Simulation summary

MACE-MPA-0 (machine-learned potential) run on Au6Sn5 (C2/m) (remark: without LO-TO splitting) finished: ω_max(Γ) = 139 cm^-1
r2SCAN meta-GGA run on GaAlPSb (P3m1) (remark: without LO-TO splitting) finished: ω_max(Γ) = 423 cm^-1
r2SCAN meta-GGA run on MgPb3Se4 (P-43m) (remark: without LO-TO splitting) finished: ω_max(Γ) = 232 cm^-1
PET-OMat-S (machine-learned potential) run on Mg4Sb2N (I4/mmm) (remark: without LO-TO splitting) finished: ω_max(Γ) = 458 cm^-1
PET-OMat-S (machine-learned potential) run on Rb3MnH6 (Fm-3m) (remark: without LO-TO splitting) finished: ω_max(Γ) = 1645 cm^-1
DFT (PBEsol) run on Si (C2/m), biaxially strained by +3.6% in the (010) plane, cell otherwise fixed (remark: without LO-TO splitting) finished: ω_max(Γ) = 490 cm^-1; vs observed: unstrained Si (diamond, Fd-3m): highest zone-centre phonon = 15.56 THz (Raman spectroscopy)
rVV10 run on naphthalene (C10H8), at 1.5 GPa (remark: without LO-TO splitting) finished: ω_max(Γ) = 3131 cm^-1
MACE-MPA-0 (machine-learned potential) run on Ti2V4MoWC4 (Cm) (remark: without LO-TO splitting) finished: ω_max(Γ) = 585 cm^-1
PET-OMAD-S (machine-learned potential) run on AgGaClBr3 (P1) (remark: without LO-TO splitting) finished: ω_max(Γ) = 338 cm^-1
MACE-MPA-0 (machine-learned potential) run on CaSc2Ni (P4/mmm) (remark: without LO-TO splitting) finished: ω_max(Γ) = 208 cm^-1
DFT (PBEsol) run on Ca2UCdO6 (Fm-3m) (remark: without LO-TO splitting) finished: ω_max(Γ) = 813 cm^-1
DFT (PBEsol) run on V8CrTa (C2/m) (remark: without LO-TO splitting) finished: ω_max(Γ) = 275 cm^-1
rev-vdW-DF2 run on ZnBi2Te (R3m) (remark: without LO-TO splitting) finished: ω_max(Γ) = 171 cm^-1
EAM (force field) run on Zr2Ti2Au (Cmmm) (remark: doubtful: it relaxed to a cell whose proportions differ from the given one's by over 8%; without LO-TO splitting) finished: ω_max(Γ) = 241 cm^-1
r2SCAN meta-GGA run on Hf2Ti2BiSb (I4mm) (remark: without LO-TO splitting) finished: ω_max(Γ) = 297 cm^-1
PET-OMat-S (machine-learned potential) run on Ba4Sn2Sb5 (P2/m) (remark: without LO-TO splitting) finished: ω_max(Γ) = 146 cm^-1